methylated amorphous SiO<sub>2</sub> as a model for SiOCH, with 2.8 Si–CH<sub>3</sub> nm⁻² and 1.4 OH nm⁻², reaction O-H* + Ru(C6H6)(chd) → O-Ru(C6H6)(chd·H)* (Ru(C6H6)(chd) = (benzene)(1,3-cyclohexadiene)ruthenium) at a full inhibitor layer of acetic acid (bound by AcOH + OH* → C2H3O2* + H2O; 0.7 per nm²), 1.45 nm² cell, gas at 10 Pa
functional: transition-state theory on r2SCAN+rVV10
remark: not checked against measurements; a spectator ligand has slipped on or left its metal; from a constrained structure, not a true saddle; one patch of a glass that a learned potential made; the product can fall back, so it assumes a further step that takes 1 s; the slab may have a lower form; with estimated vibrations
base-10 logarithm of the per-site net rate in s⁻¹ at 150 °C, assuming no competing reactions: -24.9
base-10 logarithm of the per-site net rate in s⁻¹ at 250 °C, assuming no competing reactions: -23.1
base-10 logarithm of the per-site net rate in s⁻¹ at 350 °C, assuming no competing reactions: -21.9